DFT results

HLE17 run on Hg₂GeSiAs₄ (space group P1) finished: DOS within ~0.4 eV of EF = 0.224 states/eV per atom
r2SCAN run on SiTe2 (space group Pa-3), +0.8% uniaxial strain along [111] finished: DOS within ~0.4 eV of EF = 0.558 states/eV per atom, strain energy = 0.355 meV per atom, uniaxial stress (tension positive) = 0.501 GPa